Computed values

[transition-state theory on optB88-vdW//r²SCAN+rVV10 (no better than guessing on published processes)] wurtzite CoO(0001) with 5.7 bridging OH per nm² (a model of cobalt's native oxide) versus methylated amorphous SiO2 (a model of SiOCH), with 2.8 Si-CH3 and 1.4 OH per nm², initial uptake of bis(ethylcyclopentadienyl)ruthenium after the inhibitor acetic acid (100 Pa; a layer with a one-molecule gap in each cell wherever it stays, which leaves SiOCH with none), precursor at 10 Pa (remark: r2SCAN+rVV10 missed its lab check on sticking probabilities; first steps on ideal surfaces, not a film's selectivity; one patch of a glass that a learned potential made; the slab may have a lower form; this approach missed its lab check on selectivity; this method nearly closes the oxide's gap; uptake on SiOCH may be too high; uptake on oxidised Co may be too low): log10 of the uptake rate on oxidised Co over that on SiOCH (250 °C) = -2.2, log10 of the uptake rate on oxidised Co over that on SiOCH (350 °C) = -2.0
[DFT-r2SCAN] amorphous InGaZnO4 quenched at 270 K/ps, O atom (bonded to 1 In and 2 Ga; to 1 In, 2 Ga and 1 Zn without the defect; 3.80 Å from the defect) at an O vacancy (charge +2; the missing O was bonded to 2 In and 2 Zn; nearest metals Zn at 1.6 Å, Zn at 1.9 Å, In at 2.5 Å, In at 2.6 Å and Ga at 3.0 Å) (remark: not checked against measurements; a learned potential made the glass; includes a lasting rearrangement of the glass; without the cell's charged background, about 0.2 eV higher per unit of positive charge; with the core hole its sign may differ): initial-state O 1s binding-energy shift (relative to its element's mean in the defect-free film) = -0.06 eV, initial-state O 1s binding-energy shift (relative to the same atom without the defect) = -0.20 eV
[DFT-HSE06] theta-Al2O3 (C2/m), N on O's site, in its lowest form at each charge (remark: not checked against measurements): relaxation volume (charge -1, Fermi level at the valence band top) = 3.6 Å³, relaxation volume (charge -1, Fermi level at the conduction band bottom) = -3.7 Å³, slope of the formation energy with tensile biaxial strain in the (001) plane (charge -1, Fermi level at the valence band top) = -79 meV/%, slope of the formation energy with tensile strain under uniaxial stress along [100] (charge -1, Fermi level at the valence band top) = -29 meV/%
[r²SCAN+rVV10] a shorted capacitor of wurtzite Al0.86Sc0.14N (0001) between Cu(111) electrodes, 8 cation planes thick, ordered alloy with zigzag chains of the rarer cation, fcc Cu strained to fit the film, abrupt single-domain model (remark: the same calculation in HSE06 missed its lab check): electron barrier (interface that the polarization points away from) = 2.04 eV, electron barrier (interface that the polarization points toward) = 1.94 eV, hole barrier (interface that the polarization points away from) = 1.81 eV, hole barrier (interface that the polarization points toward) = 1.91 eV
[scalar-relativistic r²SCAN] an isolated pair of neutral Sc and Hg atoms, lowest electronic state found, head-on collision, by centre-of-mass energy (remark: not checked against measurements): distance of closest approach (at 1 eV) = 2.254 Å, distance of closest approach (at 3 eV) = 2.028 Å, distance of closest approach (at 10 eV) = 1.727 Å, distance of closest approach (at 30 eV) = 1.432 Å, distance of closest approach (at 100 eV) = 1.126 Å, distance of closest approach (at 300 eV) = 0.876 Å
[HSE06 on r²SCAN+rVV10 geometries] the 180° domain wall on (10-10) in wurtzite SiC, the zigzag inversion boundary IDB*, at -4% biaxial strain across the polar axis (remark: not checked against measurements; small changes of the gap are unreliable): calculated band gap (of a single domain, on the supercell's k-mesh) = 2.67 eV, calculated band gap (with the walls, on the supercell's k-mesh) = 2.81 eV, valence band edge relative to a single domain's = -0.04 eV, conduction band edge relative to a single domain's = 0.10 eV
[DD-PBE0 on HSE06 geometries] quartz (silicon(IV) oxide) (P3221), complex of F at the O position and Ge at the Si position, charge 0, spin 1/2, about C1 symmetry, nucleus: Si with 4 O at 1.61 to 1.62 Å, 2.98 Å from the atom with the most spin (remark: the isotropic part lacks core polarization): isotropic ²⁹Si hyperfine coupling a = 5.15 MHz, axial ²⁹Si hyperfine coupling b (A∥ = a + 2b) = 0.40 MHz
[DFT-r2SCAN] twin boundary on (31-42) in hcp Zr (remark: not checked against measurements; r2SCAN puts another bulk phase lower; may depend on the cell's size; the boundary is a wide layer): work of separation to the crystal's plain, relaxed faces = 2.96 J/m²
[r²SCAN+rVV10] 2×1 reconstruction of the clean Si(001) surface, reaction SiH2Cl2(g) → SiHCl2* + H* (dissociative adsorption; SiHCl2 goes to the Sn atom and H to the Si atom) at the two atoms of one dimer (bare Si and bare Sn), 2.36 nm² supercell (remark: the saddle covers only part of the step): Si-Sn distance at the transition state (a bond that the reaction forms) = 3.37 Å, H-Si distance at the transition state (a bond that the reaction forms) = 1.57 Å, Si-H distance at the transition state (a bond that the reaction breaks) = 1.85 Å, lower bound on the transition state's imaginary frequency = 151 cm-1
[HSE06 on r²SCAN geometries] amorphous Ga2O3, Ga atom (neighbours O at 1.86, 1.92, 1.95, 1.96 and 2.07 Å; nearest metal Ga at 2.87 Å; 4.39 Å from the defect) at interstitial H (charge 0; as a hydroxyl; nearest metals Ga at 2.1 Å, Ga at 2.4 Å, Ga at 2.6 Å, Ga at 2.9 Å and Ga at 3.4 Å) (remark: a learned potential made the glass; this form is never the stable one in HSE06): net s spin on the atom (in its PAW sphere) = 0.001 electrons, net p spin on the atom (in its PAW sphere) = 0.001 electrons, net d spin on the atom (in its PAW sphere) = 0.001 electrons
[transition-state theory with Eckart tunneling on CCSD(T)//ωB97X-D3(BJ)] MoO2Br2 + SiH4 → Mo(SiH3O)(OH)Br2 (addition, gas phase) (remark: not checked against measurements; needs a change of spin, so may be far slower; may be far slower at low pressure; a path in another spin may be far faster; its basis overbinds saddles with such heavy atoms, so the barrier is probably too low): log10 of the rate constant in cm³ molecule⁻¹ s⁻¹ (100 °C, singlet path, high-pressure limit) = -36.6, log10 of the rate constant in cm³ molecule⁻¹ s⁻¹ (200 °C, singlet path, high-pressure limit) = -31.9, log10 of the rate constant in cm³ molecule⁻¹ s⁻¹ (300 °C, singlet path, high-pressure limit) = -28.7, log10 of the rate constant in cm³ molecule⁻¹ s⁻¹ (400 °C, singlet path, high-pressure limit) = -26.4
[DFT-PBEsol] pentatitanium trisilicide (Ti5Si3) (P63/mcm), Cl interstitial (remark: not checked against measurements): formation energy relative to that of Cl's most stable site (extreme Ti-rich limit, where a native defect costs no energy) = 0.00 eV, formation energy relative to that of Cl's most stable site (extreme Si-rich limit, where a native defect costs no energy) = 0.00 eV, formation energy relative to that of Cl's most stable site (chemical potentials midway between their two extremes) = 0.00 eV